Mo$_{2}$AmKO$_{8}$ (C2/c, monoclinic); r2SCAN; formation energy from the elements: -2.49 eV/atom